TaNi6Cd in P4/mmm by PBEsol → single-crystal elastic constant C33 272.9 GPa, single-crystal elastic constant C44 120.1 GPa, Poisson's ratio (Voigt–Reuss–Hill average) 0.310, polycrystalline longitudinal sound velocity 5.397 km/s, transverse acoustic velocity vT in polycrystalline form 2.829 km/s, ΘD (elastic) 410.6 K